First-principles data

We ran TM on a neutral Y vacancy (V_Y) in AuYSi [P31m, #157] (27-atom simulation cell) and found that its average DOS within approximately ±0.4 eV of the Fermi level is 0.361 states/eV per atom. When O-site As (As_O) in LiNbO3-type TiZnO3 (1 of 24 replaced) is calculated with TPSSh, the computed largest E_g near the Fermi energy is 1.206 eV, the computed HOMO-LUMO gap is 1.206 eV, the total magnetic moment per cell is 1 μB and the max. atomic spin moment m_s is 0.343 μB. In experiments on undoped TiZnO3 (R-3), the band gap is 3.06 eV. We ran DFT-r2SCAN on the (100) surface of ScPdCu [Cmcm] (4.2 Å film) and found that its E_vac − E_F is 4.10 eV. When the AlBP2 (100) surface [Pmn2_1, #31] (15.5 Å thick) is calculated with r2SCAN+D3(BJ), the electron affinity χ is 3.80 eV. When Ti2W5 [R-3m] is calculated with DFT-PBEsol, the bulk elastic modulus is 254 GPa. We ran DFT-PBEsol on Y2ScIrGa3SnGe [Pm] and found that its bulk elastic modulus is 96 GPa. When the neutral Ga self-interstitial (Ga_i) in SnGa4In3Ba2 [P-4m2, #115] (30-atom simulation cell) is calculated with SG4, the average DOS within approximately ±0.4 eV of the Fermi level is 0.350 states/eV per atom. When the (010) surface of ZnGaNO [Pmc21] (11.2 Å film) is calculated with DFT-HSE06, the computed E_g^dir is 2.708 eV. We ran r2SCAN+D3(BJ) on Cu-site Ge (Ge_Cu) in CdCu2SiS4 [Pmn2_1, #31] (1 of 8 replaced) and found that its computed largest E_g near the Fermi energy is 0.913 eV and its computed HOMO-LUMO gap is 0.267 eV. Experimentally, undoped CdCu2SiS4 (orthorhombic, Pmn21) has a band gap of 2.45 eV. When PtNi2CuTi8 [I4/mmm, #139] is calculated with DFT-r2SCAN, the formation energy from the elements is -0.37 eV atom⁻¹. When the Ta2TiTe4 (110) surface [C2/m, #12] (10.4 Å thick) is calculated with optPBE-vdW, the average DOS within approximately ±0.2 eV of the Fermi level is 0.584 states/eV per atom, the spin polarisation in the vicinity of the Fermi level is 12.86 % and the max. atomic spin moment m_s is 0.793 μB. We ran DFT-r2SCAN on AlMoTiN [P-3m1, #164] and found that its a-axis lattice constant is 2.915 Å and its c is 13.96 Å. When a neutral Ga-on-P antisite (site 2 of 3) in InGa5P6 [P-4m2] (24-atom cell, from the pure elements) is calculated with WC (remark: doubtful: it includes the strain energy of another functional's geometry), the ΔE_f is 1.98 eV. We ran r2SCAN+rVV10 on the NiPd3Fe4 (010) surface [C2/m, #12] (6.8 Å thick) and found that its net magnetic moment μ is 1.78 Bohr magnetons per atom. When a neutral Se vacancy (site 1 of 5) in a sheet of Zr4SnSe10 (30-atom cell) is calculated with optPBE-vdW, the computed largest E_g near the Fermi energy is 0.474 eV and the computed HOMO-LUMO gap is 0.048 eV. We ran DFT-PBEsol on a neutral Au-on-Pd antisite defect (Au_Pd) (next to 2 Au, 6 Pd and 4 Ta) in Au2Pd7Ta3 [I4/mmm, #139] (24-atom simulation cell) and found that its average DOS within approximately ±0.4 eV of the Fermi level is 0.520 states/eV per atom. We ran SevenNet-0 (machine-learned potential) on CdNaRbO2 [C2/c, #15] and found that its G_VRH is 12.69 GPa, its polycrystalline Young's modulus (Hill) is 34.54 GPa, its Poisson's ratio (Hill) is 0.361, its v_L (polycrystal) is 3.620 km/s, its aggregate shear-wave velocity V_S is 1.688 km/s and its θ_D from elastic constants is 212.6 K. When PdCoGe [P-62m] is calculated with DFT-HSE06 (remark: not the ground state), the average DOS within approximately ±0.4 eV of the Fermi level is 0.298 states/eV per atom, the spin polarisation in the vicinity of the Fermi level is 2.15 % and the max. atomic spin moment m_s is 1.956 μB. When the ScNdO3 (100) surface [Pnma, #62] (5.7 Å thick) is calculated with DFT-PBEsol (remark: doubtful: the run may have ended in a false, metastable or unconverged electronic or spin state), the IP is 3.77 eV. We ran TM on a (100) film of CrRh8 (about 8 Å thick ({110} on the underlying cubic axes)) and found that its E_vac − E_F is 4.49 eV. When VNi [P4/mmm] is calculated with DFT (LDA) (remark: doubtful: it includes the strain energy of another functional's geometry), the formation energy from the elements is -0.19 eV atom⁻¹. When Y-site La (La_Y) in InRh2Y2 [C2/m, #12] (1 of 12 replaced) is calculated with DFT-HSE06, the average DOS within approximately ±0.4 eV of the Fermi level is 0.487 states/eV per atom. When Se-site S (S_Se) (3-fold site) in Sb3Se4 [R-3m, #166] (1 of 16 replaced) is calculated with DFT (LDA), the average DOS within approximately ±0.4 eV of the Fermi level is 0.395 states/eV per atom. When InV5B2 [Immm, #71] is calculated with DFT-r2SCAN, the V/N is 12.8 A^3/atom.